First-principles data

Ti2CoNi2Si4 (P3m1), neutral Ni vacancy (next to 5 Si and 3 Ti), 36-atom cell by DFT-r2SCAN -> avg. 1NN radial relaxation around the defect (+ outward, − inward) -0.053 Å, maximum displacement of a host atom from its unrelaxed position 0.238 Å
Al3Ni7 (C2/m), neutral V_Al defect (next to 2 Al and 10 Ni), simulation box of 30 atoms by DFT-r2SCAN -> avg. 1NN radial relaxation around the defect (+ outward, − inward) -0.044 Å, maximum displacement of a host atom from its unrelaxed position 0.127 Å
Ni3Rh3Nb2 (Pmmm), neutral Rh_Ni defect (next to 4 Nb, 2 Ni and 6 Rh), simulation box of 32 atoms by DFT-r2SCAN -> avg. 1NN radial relaxation around the defect (+ outward, − inward) 0.028 Å, maximum displacement of a host atom from its unrelaxed position 0.051 Å
titanium aluminide (TiAl) (I41/amd), neutral V_Al defect, simulation box of 36 atoms by DFT-r2SCAN -> avg. 1NN radial relaxation around the defect (+ outward, − inward) -0.004 Å, maximum displacement of a host atom from its unrelaxed position 0.058 Å
Zr5Si3N (P-31m), neutral V_N defect, simulation box of 54 atoms by DFT-r2SCAN -> avg. 1NN radial relaxation around the defect (+ outward, − inward) 0.074 Å, maximum displacement of a host atom from its unrelaxed position 0.086 Å
Ti2Se3 (P21/m), neutral V_Se defect (3-fold site), simulation box of 30 atoms by DFT-r2SCAN -> avg. 1NN radial relaxation around the defect (+ outward, − inward) 0.308 Å, maximum displacement of a host atom from its unrelaxed position 0.348 Å
TlLa3C (Pm-3m), neutral V_La defect, simulation box of 35 atoms by DFT-r2SCAN -> avg. 1NN radial relaxation around the defect (+ outward, − inward) 0.212 Å, maximum displacement of a host atom from its unrelaxed position 0.579 Å
Ti3TaAl2N2 (P3m1), neutral Ta-on-Ti antisite (site 2 of 3), 32-atom cell by DFT-r2SCAN -> avg. 1NN radial relaxation around the defect (+ outward, − inward) 0.024 Å, maximum displacement of a host atom from its unrelaxed position 0.029 Å
Ga7P6As (R3), neutral V_P defect (site 2 of 2), simulation box of 28 atoms by DFT-r2SCAN -> avg. 1NN radial relaxation around the defect (+ outward, − inward) -0.161 Å, maximum displacement of a host atom from its unrelaxed position 0.634 Å
Th2Zn17-type Fe17Y2N3, neutral V_Fe defect (site 3 of 4), simulation box of 44 atoms by DFT-r2SCAN -> avg. 1NN radial relaxation around the defect (+ outward, − inward) 0.022 Å, maximum displacement of a host atom from its unrelaxed position 0.123 Å
Sr6Sn2O (P21/c), neutral Sr vacancy (site 2 of 3), 36-atom cell by DFT-PBEsol -> avg. 1NN radial relaxation around the defect (+ outward, − inward) 0.139 Å, maximum displacement of a host atom from its unrelaxed position 0.820 Å
Sr2Ca3Zn2 (P-1), neutral Ca vacancy (4-fold site), 35-atom cell by DFT-r2SCAN -> avg. 1NN radial relaxation around the defect (+ outward, − inward) 0.059 Å, maximum displacement of a host atom from its unrelaxed position 0.317 Å
Ag15Pd (P-6m2), neutral V_Ag defect (site 1 of 5), simulation box of 32 atoms by DFT-r2SCAN -> avg. 1NN radial relaxation around the defect (+ outward, − inward) -0.017 Å, maximum displacement of a host atom from its unrelaxed position 0.041 Å
V14MoIr (P4/mmm), neutral Ir-on-V antisite (site 2 of 5), 32-atom cell by DFT-r2SCAN -> avg. 1NN radial relaxation around the defect (+ outward, − inward) 0.018 Å, maximum displacement of a host atom from its unrelaxed position 0.019 Å
Pt2Te3 (R-3c), neutral V_Pt defect, simulation box of 30 atoms by DFT-r2SCAN -> avg. 1NN radial relaxation around the defect (+ outward, − inward) -0.039 Å, maximum displacement of a host atom from its unrelaxed position 0.220 Å
Co5CrAs (P4/mmm), neutral Co_Cr defect, simulation box of 28 atoms by DFT-r2SCAN (remark: doubtful) -> avg. 1NN radial relaxation around the defect (+ outward, − inward) -0.018 Å, maximum displacement of a host atom from its unrelaxed position 0.032 Å